HgZn₃Se₃S (#8) by r²SCAN+rVV10 → total magnetic moment per atom 0.0 Bohr magnetons per atom